DFT results

r2SCAN+rVV10 predicts that TmMgGa (P6̄2m, hexagonal) has a ρ of 6.82 g/cm³, a formation energy with respect to competing phases of -35 meV per atom and a DOS at the Fermi level of 0.11 per eV per atom. PBEsol gives TiV₇ (R3̄m, rhombohedral) a ρ of 6.29 g/cm³, a formation energy with respect to competing phases of 39 meV per atom and a DOS at the Fermi level of 1.87 per eV per atom. r2SCAN gives Co₄Al (I4/m, tetragonal) a ρ of 7.69 g/cm³, a formation energy with respect to competing phases of 91 meV per atom, an E_coh per atom of 4.62 eV per atom and a DOS at the Fermi level of 0.63 per eV per atom. r2SCAN predicts that PrTiN₂ (Pmmn, orthorhombic) has a ρ of 6.57 g/cm³, a formation energy with respect to competing phases of 46 meV per atom and a DOS at the Fermi level of 0.37 per eV per atom. r2SCAN+rVV10 predicts that ZnTiNb₂O₈ (P2, monoclinic) has a ρ of 5.41 g/cm³ and a formation energy with respect to competing phases of 12 meV per atom. r2SCAN predicts that chalcopyrite BeSnAs2 (I-42d) has a ρ of 5.17 g/cm³, a formation energy with respect to competing phases of -73 meV per atom and an E_coh per atom of 3.43 eV per atom. r2SCAN gives Ca6N3ClF2 (P-3m1) a ρ of 3.00 g/cm³, a formation energy with respect to competing phases of 6 meV per atom and an E_coh per atom of 4.61 eV per atom. Experiment gives NaFeF4 (P21/c) a density of 3.28 g/cm³ (NaNbO2F2 type, single crystal, measured density). r2SCAN+U gives NaFeF4 (P21/c) a ρ of 3.35 g/cm³ and a formation energy with respect to competing phases of -8 meV per atom. r2SCAN predicts that Th₃GeSi (Cmmm, orthorhombic) has a ρ of 10.12 g/cm³, a formation energy with respect to competing phases of 1 meV per atom, an E_coh per atom of 5.99 eV per atom and a DOS at the Fermi level of 0.82 per eV per atom. r2SCAN gives Sr4H7 (Pm) a ρ of 3.25 g/cm³, a formation energy with respect to competing phases of 25 meV per atom and an E_coh per atom of 2.75 eV per atom. revTPSS gives YIn₂Pb (P4/mmm, tetragonal) a ρ of 8.67 g/cm³ and a DOS at the Fermi level of 0.43 per eV per atom. When Mn3Ir (Pm-3m) is measured, the density is 11070 kg/m³ (L12 (AuCu3 type)). r2SCAN predicts that L12-ordered Mn₃Ir has a ρ of 10.66 g/cm³, a formation energy with respect to competing phases of -57 meV per atom, an E_coh per atom of 4.57 eV per atom and a DOS at the Fermi level of 0.37 per eV per atom.